Task: estimate the optB88-vdW result for the Pb_{Sn} defect in rhombohedral SnAu4Ca3 (R-3m) (1 of 4 replaced).
Answer: density of states within about 0.4 eV of the Fermi energy 0.407 states/eV per atom

Task: estimate the DFT-r2SCAN result for monoclinic Pb4Li4YGdCa2 (C2/m).
Answer: calculated energy gap 0.0 eV

Task: estimate the PET-MAD-S 1.6+D3(BJ) (machine-learned potential) result for LaGaTeSe (Pm).
Answer: formation energy per atom -1.4 eV/atom

Task: estimate the r2SCAN+D3(BJ)-ATM result for the (010) facet of monoclinic GaAuAg2F6 (C2/m) (film thickness 8.5 Å).
Answer: VBM depth below vacuum 6.8 eV